First-principles data

When Fe6Co3Ni (#38) is calculated with PET-OMat-S (machine-learned potential), the Voigt–Reuss–Hill shear modulus is 67.42 GPa, the VRH-averaged elastic modulus E is 178.5 GPa, the Γ-point frequency of the computational cell's topmost phonon branch is 304.0 1/cm, the Poisson's ratio (Voigt–Reuss–Hill average) is 0.324, the longitudinal wave velocity of the polycrystalline aggregate is 5.583 km s⁻¹ and the transverse elastic wave velocity in the polycrystal is 2.849 km s⁻¹.

When Sc6Ga2N (#225) is calculated with PET-OMAD-S (machine-learned potential), the Voigt–Reuss–Hill shear modulus is 53.00 GPa, the VRH-averaged elastic modulus E is 130.3 GPa, the elastic stiffness constant C11 is 139.7 GPa, the elastic stiffness constant C12 is 50.29 GPa, the elastic stiffness constant C44 is 59.39 GPa and the Poisson's ratio (Voigt–Reuss–Hill average) is 0.229.

We ran rVV10 on ZrWSe3Te (#156) and found that its Voigt–Reuss–Hill shear modulus is 25.94 GPa, its VRH-averaged elastic modulus E is 63.55 GPa, its elastic stiffness constant C11 is 104.7 GPa, its elastic stiffness constant C12 is 18.28 GPa, its elastic stiffness constant C13 is 17.26 GPa and its elastic stiffness constant C33 is 50.85 GPa.

When GeSn2S2Se4 (#156) is calculated with rVV10, the Voigt–Reuss–Hill shear modulus is 16.18 GPa, the VRH-averaged elastic modulus E is 42.13 GPa, the elastic stiffness constant C11 is 96.44 GPa, the elastic stiffness constant C12 is 33.02 GPa, the elastic stiffness constant C13 is 21.78 GPa and the elastic stiffness constant C33 is 30.36 GPa.

When Pt2Zn5Au (#139) is calculated with PET-OMAD-S (machine-learned potential), the Voigt–Reuss–Hill shear modulus is 41.57 GPa, the VRH-averaged elastic modulus E is 113.0 GPa, the Γ-point frequency of the computational cell's topmost phonon branch is 196.6 1/cm, the E_mix (ref. PtAu3 and PtZn3, both P4/mmm) is -145.3 meV per atom, the Poisson's ratio (Voigt–Reuss–Hill average) is 0.359 and the longitudinal wave velocity of the polycrystalline aggregate is 3.784 km s⁻¹.

When TlAlSSe (#6) is calculated with PET-MAD-S 1.6+D3(BJ) (machine-learned potential), the Voigt–Reuss–Hill shear modulus is 14.97 GPa, the VRH-averaged elastic modulus E is 38.87 GPa and the Poisson's ratio (Voigt–Reuss–Hill average) is 0.298.

When La2ZnO2 (#139) is calculated with PET-OMat-S (machine-learned potential), the Voigt–Reuss–Hill shear modulus is 24.00 GPa, the VRH-averaged elastic modulus E is 61.70 GPa, the elastic stiffness constant C11 is 95.26 GPa, the elastic stiffness constant C12 is 41.74 GPa, the elastic stiffness constant C13 is 29.45 GPa and the elastic stiffness constant C33 is 57.93 GPa.

When WZr2TiN4 (#25) is calculated with SevenNet-l3i5 (machine-learned potential), the Voigt–Reuss–Hill shear modulus is 104.3 GPa, the VRH-averaged elastic modulus E is 278.1 GPa, the Poisson's ratio (Voigt–Reuss–Hill average) is 0.333, the longitudinal wave velocity of the polycrystalline aggregate is 6.898 km s⁻¹, the transverse elastic wave velocity in the polycrystal is 3.454 km s⁻¹ and the elastic Debye temperature θD is 516.1 K.

When ZrTiSi2 (#26) is calculated with SevenNet-l3i5 (machine-learned potential), the Voigt–Reuss–Hill shear modulus is 75.99 GPa, the VRH-averaged elastic modulus E is 193.6 GPa, the energy difference ΔE with respect to the Pmn21 phase is 13.22 meV per atom, the Poisson's ratio (Voigt–Reuss–Hill average) is 0.274, the longitudinal wave velocity of the polycrystalline aggregate is 7.062 km s⁻¹ and the transverse elastic wave velocity in the polycrystal is 3.939 km s⁻¹.

We ran PBEsol on ZrSnS3Se (#12) and found that its Voigt–Reuss–Hill shear modulus is 21.75 GPa, its VRH-averaged elastic modulus E is 54.52 GPa, its Poisson's ratio (Voigt–Reuss–Hill average) is 0.253, its longitudinal wave velocity of the polycrystalline aggregate is 3.828 km s⁻¹, its transverse elastic wave velocity in the polycrystal is 2.201 km s⁻¹ and its elastic Debye temperature θD is 253.2 K.

When Cd4HgSe5 (I-4) is calculated with PBEsol, the Voigt–Reuss–Hill shear modulus is 15.21 GPa, the VRH-averaged elastic modulus E is 41.58 GPa, the elastic stiffness constant C11 is 68.25 GPa, the elastic stiffness constant C12 is 41.23 GPa and the elastic stiffness constant C13 is 46.14 GPa.

When Si4GeSn3 (#38) is calculated with MACE-MPA-0 (machine-learned potential), the Voigt–Reuss–Hill shear modulus is 22.36 GPa, the VRH-averaged elastic modulus E is 59.80 GPa, the Poisson's ratio (Voigt–Reuss–Hill average) is 0.337, the empirically estimated Vickers hardness is 3.377 GPa, the longitudinal wave velocity of the polycrystalline aggregate is 4.585 km s⁻¹ and the transverse elastic wave velocity in the polycrystal is 2.272 km s⁻¹.

When WMoGe2Si2 (Amm2) is calculated with PET-OMat-S (machine-learned potential), the Voigt–Reuss–Hill shear modulus is 137.3 GPa, the VRH-averaged elastic modulus E is 328.6 GPa, the Poisson's ratio (Voigt–Reuss–Hill average) is 0.197, the longitudinal wave velocity of the polycrystalline aggregate is 6.289 km s⁻¹, the transverse elastic wave velocity in the polycrystal is 3.864 km s⁻¹ and the elastic Debye temperature θD is 520.8 K.

When Zr2InC (R-3m) is calculated with MACE-MPA-0 (machine-learned potential), the Voigt–Reuss–Hill shear modulus is 59.97 GPa, the VRH-averaged elastic modulus E is 152.5 GPa, the elastic stiffness constant C11 is 214.3 GPa, the elastic stiffness constant C12 is 75.03 GPa, the elastic stiffness constant C13 is 53.92 GPa and the elastic stiffness constant C33 is 208.0 GPa.

When ZnBiInS4 (#74) is calculated with PET-MAD-S 1.6+D3(BJ) (machine-learned potential), the Voigt–Reuss–Hill shear modulus is 24.77 GPa, the VRH-averaged elastic modulus E is 66.49 GPa, the Poisson's ratio (Voigt–Reuss–Hill average) is 0.342, the longitudinal wave velocity of the polycrystalline aggregate is 4.386 km s⁻¹, the transverse elastic wave velocity in the polycrystal is 2.148 km s⁻¹ and the elastic Debye temperature θD is 253.0 K.

When In2AlP2As (#119) is calculated with PET-OMAD-S (machine-learned potential), the Voigt–Reuss–Hill shear modulus is 30.66 GPa, the VRH-averaged elastic modulus E is 79.68 GPa, the elastic stiffness constant C11 is 115.3 GPa, the elastic stiffness constant C12 is 31.72 GPa, the elastic stiffness constant C13 is 52.54 GPa and the elastic stiffness constant C33 is 92.04 GPa.